Simulation summary

ZnOsF6 (zinc osmium fluoride) (P3) / SOGGA / magnetic moment per atom: 0.2 Bohr magnetons per atom
Mn3Fe3Co (R3m), (11-20) surface, 3.6 Å film / DFT (r2SCAN) (remark: not the ground state) / magnetic moment per atom: 3.3 Bohr magnetons per atom
MgMnBi2S4Br2(010) slab (C2/m), 7.8 Å thin film / DFT (PBEsol) (remark: not the ground state) / magnetic moment per atom: 0.5 Bohr magnetons per atom
Eu-Cd-Sn compound EuCdSn (P63mc), (10-10) surface, 12.7 Å thin film / hybrid DFT (HSE06) / magnetic moment per atom: 2.4 Bohr magnetons per atom
Nb-Co-Ni compound NbCo2Ni (R-3m), (0001) surface, 18.5 Å thin film / DFT (PBEsol) / magnetic moment per atom: 0.2 Bohr magnetons per atom
Ag2PbMnCl6 (R-3) / DFT (r2SCAN) / magnetic moment per atom: 0.5 Bohr magnetons per atom
TiNi6Ge6 (P6/mmm) / DFT (PBEsol) / magnetic moment per atom: 0.1 Bohr magnetons per atom
H4MnO2Cl2 (C2/m) / LDA+U (remark: not the ground state) / magnetic moment per atom: 0.6 Bohr magnetons per atom
Pd2NiAu (P4/mmm), (110) surface, 7.9 Å film / optB86b-vdW / magnetic moment per atom: 0.4 Bohr magnetons per atom
LuSc5IrO12 (P1) / DFT (PBEsol) / magnetic moment per atom: 0.2 Bohr magnetons per atom
Hf-Fe-Ga compound Hf5Fe4Ga (P4/mmm), (101) surface, 9.2 Å thin film / DFT (r2SCAN) / magnetic moment per atom: 0.5 Bohr magnetons per atom
Co-Ag-Al compound Co2AgAl4 (R-3m), (11-20) surface, 4.2 Å thin film / DFT (r2SCAN) / magnetic moment per atom: 0.5 Bohr magnetons per atom
Ta-Fe-Pt compound TaFePt2 (I4/mmm) / hybrid DFT (HSE06) / magnetic moment per atom: 0.7 Bohr magnetons per atom
CsK2Cr3Te6 (cesium potassium chromium telluride) (C2/m) / DFT (PBEsol) / magnetic moment per atom: 0.8 Bohr magnetons per atom
Co4Pd3 (Immm), (100) surface, 6.5 Å film / DFT (LDA) / magnetic moment per atom: 1.2 Bohr magnetons per atom
Zr3Fe2Rh, (110) film, about 9 Å thick ({110} on the underlying cubic axes), with Ni for the outermost Fe / HSE12 / magnetic moment per atom: 0.2 Bohr magnetons per atom